DFT results

| crystal | symmetry | system | method | result | expt. |
|---|---|---|---|---|---|
| InGa2Al2Sb5 | Cm, no. 8 | lead-for-gallium substitution (PbGa) (site 1 of 2), 1 in 6 | r2SCAN | lattice constant a 14.68 Å; lattice constant b 4.482 Å; lattice constant c 10.87 Å; mean distance from the doped site to its 4 nearest neighbours 2.941 Å; change in volume per atom 2.935 % | - |
| 6R-tantalum diselenide | R3m, no. 160 | - | r2SCAN+D3(BJ) | lattice constant a 3.466 Å; lattice constant c 37.86 Å | a = 3.455 Å (6R) |
| Y5P4Sb | R-3m, no. 166 | - | r2SCAN | lattice constant a 4.063 Å; lattice constant c 50.70 Å | - |
| Ca2PtGe3 | P6/mmm, no. 191 | lanthanum-for-calcium substitution (LaCa) (next to 8 Ge and 4 Pt), 1 in 8 | r2SCAN | lattice constant a 8.473 Å; lattice constant c 4.259 Å; mean distance from the doped site to its 12 nearest neighbours 3.257 Å; change in volume per atom 1.068 % | - |
| NbSe2 (niobium diselenide) | P63/mmc, no. 194 | phosphorus-for-selenium substitution (PSe) (site 2 of 2), 1 in 32 | r2SCAN+D3(BJ) | lattice constant a 3.472 Å; lattice constant c 24.87 Å; mean distance from the doped site to its 3 nearest neighbours 2.444 Å; change in volume per atom -0.440 % | - |
| RbTl2InBr4 | P2/m, no. 10 | - | PBEsol | lattice constant a 8.088 Å; lattice constant b 4.677 Å; lattice constant c 8.098 Å | - |
| Pt5P2 | C2/c | Ni substituting for Pt (site 3 of 3), 3.33% Ni | r2SCAN | lattice constant a 10.86 Å; lattice constant b 5.401 Å; lattice constant c 7.435 Å; mean distance from the doped site to its 10 nearest neighbours 2.676 Å; change in volume per atom -0.700 % | - |
| La2Pt3NiSi4 | C222, no. 21 | germanium-for-silicon substitution (GeSi) (site 2 of 3), 1 in 12 | r2SCAN | lattice constant a 6.026 Å; lattice constant b 6.047 Å; lattice constant c 9.848 Å; mean distance from the doped site to its 4 nearest neighbours 2.508 Å; change in volume per atom 0.471 % | - |
| PbCdOCl2 | P21/c, no. 14 | - | HSE06 | lattice constant a 6.397 Å; lattice constant b 12.35 Å; lattice constant c 6.002 Å | - |
| In4Ga3As3Sb4 | P1, no. 1 | tellurium-for-arsenic substitution (TeAs) (next to 4 In), 1 in 6 | r2SCAN | lattice constant a 4.424 Å; lattice constant b 9.885 Å; lattice constant c 10.80 Å; mean distance from the doped site to its 4 nearest neighbours 2.913 Å; change in volume per atom 2.970 % | - |
| InGa4N5 | Imm2, no. 44 | - | r2SCAN | lattice constant a 3.240 Å; lattice constant b 16.29 Å; lattice constant c 4.594 Å | - |
| RuCu5 | Pm | - | r2SCAN | lattice constant a 2.475 Å; lattice constant b 4.266 Å; lattice constant c 6.890 Å; density 9.714 g/cm³; mean distance to the nearest neighbour 2.475 Å; mean distance from Ru to its 12 nearest neighbours 2.583 Å | - |